1. FePt6Zn5 (Immm): r2SCAN meta-GGA plasma frequency ωp 3.22 eV, Fermi-surface rms average of vF 4.75 ×10⁵ m/s, electrical resistivity times electron MFP 25.4 ×10⁻¹⁶ Ω m², minimum plasma frequency 2.15 eV, maximum Drude plasma frequency 4.16 eV, ρλ product along the best axis 16.6 ×10⁻¹⁶ Ω m²
2. Ni2Sc3Si3 (No. 63): r2SCAN meta-GGA plasma frequency ωp 2.62 eV, Fermi-surface rms average of vF 3.69 ×10⁵ m/s, electrical resistivity times electron MFP 28.0 ×10⁻¹⁶ Ω m², minimum plasma frequency 1.95 eV, maximum Drude plasma frequency 3.00 eV, ρλ product along the best axis 22.8 ×10⁻¹⁶ Ω m²
3. alpha-tetragonal boron: r2SCAN meta-GGA plasma frequency ωp 2.94 eV, Fermi-surface rms average of vF 3.11 ×10⁵ m/s, electrical resistivity times electron MFP 19.9 ×10⁻¹⁶ Ω m², minimum plasma frequency 2.36 eV, maximum Drude plasma frequency 3.84 eV, ρλ product along the best axis 13.7 ×10⁻¹⁶ Ω m²
4. SrAg4Au (F-43m): r2SCAN meta-GGA plasma frequency ωp 4.76 eV, Fermi-surface rms average of vF 6.74 ×10⁵ m/s, electrical resistivity times electron MFP 17.3 ×10⁻¹⁶ Ω m²
5. YPdZnGa2 (I-4m2): r2SCAN meta-GGA plasma frequency ωp 5.71 eV, Fermi-surface rms average of vF 6.67 ×10⁵ m/s, electrical resistivity times electron MFP 11.3 ×10⁻¹⁶ Ω m², minimum plasma frequency 5.50 eV, maximum Drude plasma frequency 6.09 eV, ρλ product along the best axis 9.95 ×10⁻¹⁶ Ω m²
6. Sn2CaSr (No. 123): r2SCAN meta-GGA plasma frequency ωp 5.43 eV, Fermi-surface rms average of vF 10.0 ×10⁵ m/s, electrical resistivity times electron MFP 17.6 ×10⁻¹⁶ Ω m², minimum plasma frequency 2.72 eV, maximum Drude plasma frequency 6.37 eV, ρλ product along the best axis 13.1 ×10⁻¹⁶ Ω m²
7. Mo7W5 (No. 12): r2SCAN meta-GGA plasma frequency ωp 7.28 eV, Fermi-surface rms average of vF 8.24 ×10⁵ m/s, electrical resistivity times electron MFP 8.19 ×10⁻¹⁶ Ω m², minimum plasma frequency 7.18 eV, maximum Drude plasma frequency 7.37 eV, ρλ product along the best axis 7.95 ×10⁻¹⁶ Ω m²
8. Ga5Ni6Mn (No. 65): r2SCAN meta-GGA plasma frequency ωp 4.71 eV, Fermi-surface rms average of vF 4.82 ×10⁵ m/s, electrical resistivity times electron MFP 11.1 ×10⁻¹⁶ Ω m², minimum plasma frequency 3.92 eV, maximum Drude plasma frequency 5.50 eV, ρλ product along the best axis 8.47 ×10⁻¹⁶ Ω m²
9. Gd2Sc2Ga2O (I4/mmm): r2SCAN meta-GGA plasma frequency ωp 2.44 eV, Fermi-surface rms average of vF 3.80 ×10⁵ m/s, electrical resistivity times electron MFP 31.9 ×10⁻¹⁶ Ω m², minimum plasma frequency 1.39 eV, maximum Drude plasma frequency 2.82 eV, ρλ product along the best axis 23.8 ×10⁻¹⁶ Ω m²
10. AuPtPdY (No. 47): r2SCAN meta-GGA plasma frequency ωp 3.11 eV, Fermi-surface rms average of vF 6.22 ×10⁵ m/s, electrical resistivity times electron MFP 38.8 ×10⁻¹⁶ Ω m², minimum plasma frequency 2.90 eV, maximum Drude plasma frequency 3.44 eV, ρλ product along the best axis 26.5 ×10⁻¹⁶ Ω m²
11. La5Sc4Ge4 (I4/m): r2SCAN meta-GGA plasma frequency ωp 1.71 eV, Fermi-surface rms average of vF 2.07 ×10⁵ m/s, electrical resistivity times electron MFP 40.6 ×10⁻¹⁶ Ω m², minimum plasma frequency 1.13 eV, maximum Drude plasma frequency 2.49 eV, ρλ product along the best axis 21.7 ×10⁻¹⁶ Ω m²
12. W3Ta2Ti (No. 123): r2SCAN meta-GGA plasma frequency ωp 7.19 eV, Fermi-surface rms average of vF 5.58 ×10⁵ m/s, electrical resistivity times electron MFP 5.79 ×10⁻¹⁶ Ω m², minimum plasma frequency 6.46 eV, maximum Drude plasma frequency 7.52 eV, ρλ product along the best axis 5.18 ×10⁻¹⁶ Ω m²